Compound  Symmetry  System  Method  Remark  Result
Hf3Pt  Pm-3n  -  DFT-r2SCAN  -  N(E) within ~0.2 eV of E<sub>F</sub> 1.067 states/eV per atom; Voigt–Reuss–Hill shear modulus 35.11 GPa; E<sub>Hill</sub> 97.84 GPa; elastic modulus C<sub>11</sub> 245.1 GPa; elastic modulus C<sub>12</sub> 106.7 GPa; elastic modulus C<sub>44</sub> 21.48 GPa
Ni7AlGe2  I4/mmm  -  DFT (LDA)  -  N(E) within ~0.2 eV of E<sub>F</sub> 0.428 states/eV per atom
SrAg<sub>3</sub>Al<sub>2</sub>  P6/mmm  ε_[0001] = -1.5%, uniaxial  HLE17  -  N(E) within ~0.2 eV of E<sub>F</sub> 0.514 states/eV per atom
HfTi<sub>3</sub>CrC<sub>5</sub>  R3m  (0001) plane strained biaxially by -2.25%  DFT (LDA)  -  N(E) within ~0.2 eV of E<sub>F</sub> 0.281 states/eV per atom
Hf<sub>3</sub>MoCo<sub>2</sub>Ge<sub>3</sub>  Amm2  -  DFT-r2SCAN  -  N(E) within ~0.2 eV of E<sub>F</sub> 0.499 states/eV per atom; Voigt–Reuss–Hill shear modulus 95.09 GPa; E<sub>Hill</sub> 243.1 GPa; Poisson's ratio from the Hill-averaged bulk and shear moduli 0.278; longitudinal wave velocity of the polycrystalline aggregate 5.205 km/s; S-wave velocity of the polycrystalline material 2.886 km/s
Cu2Ag  I4/mmm  -  DFT-PBEsol  -  N(E) within ~0.2 eV of E<sub>F</sub> 0.287 states/eV per atom; Fermi velocity averaged over the Fermi surface 10.22 10⁵ m/s; energy relative to the P63/mmc phase -106.5 meV/atom
Hf<sub>2</sub>ReRh  P4/mmm  -  DFT-PBEsol  -  N(E) within ~0.2 eV of E<sub>F</sub> 0.316 states/eV per atom; Voigt–Reuss–Hill shear modulus 92.73 GPa; E<sub>Hill</sub> 243.0 GPa; elastic modulus C<sub>11</sub> 364.9 GPa; elastic modulus C<sub>12</sub> 150.0 GPa; elastic modulus C<sub>13</sub> 132.6 GPa
TaNb<sub>2</sub>W<sub>4</sub>Ru  R-3m  -  BLYP  -  N(E) within ~0.2 eV of E<sub>F</sub> 0.639 states/eV per atom
β1-Cu<sub>3</sub>Al  -  (110) plane strained biaxially by +1.5%  DFT-HSE06  -  N(E) within ~0.2 eV of E<sub>F</sub> 0.213 states/eV per atom; Fermi velocity averaged over the Fermi surface 14.79 10⁵ m/s
Zr2N2Te  P-3m1  -  DFT (LDA)  -  N(E) within ~0.2 eV of E<sub>F</sub> 0.136 states/eV per atom
NiZnAs  P4/nmm  -  AM05  -  N(E) within ~0.2 eV of E<sub>F</sub> 0.457 states/eV per atom
BaZrN<sub>2</sub>  R-3m  (10-10) biaxial strain, ε<sub>∥</sub> = +1.6%, ε<sub>⊥</sub> = 0  DFT-PBEsol  doubtful: the average over energy may be far from the value at the Fermi level itself, and can even change the other way  N(E) within ~0.2 eV of E<sub>F</sub> 0.184 states/eV per atom
Sc<sub>2</sub>InN  R-3m  -  DFT-r2SCAN  -  N(E) within ~0.2 eV of E<sub>F</sub> 0.495 states/eV per atom; Fermi velocity averaged over the Fermi surface 4.737 10⁵ m/s
LaAu<sub>2</sub>Li<sub>2</sub>  I4/mmm  (001) plane strained biaxially by +1.6%  r2SCAN+D3(BJ)  -  N(E) within ~0.2 eV of E<sub>F</sub> 0.454 states/eV per atom
TaNiCo<sub>4</sub>  F-43m  lattice parameters set to TaIrCo<sub>4</sub> values  optB88-vdW  -  N(E) within ~0.2 eV of E<sub>F</sub> 1.825 states/eV per atom; spin polarisation near the Fermi level -66.76 %; max. atomic spin moment m<sub>s</sub> 1.059 Bohr magnetons
AsSe  F-43m  at p = 4.5 GPa  DFT-r2SCAN  -  N(E) within ~0.2 eV of E<sub>F</sub> 0.574 states/eV per atom; Fermi velocity averaged over the Fermi surface 7.879 10⁵ m/s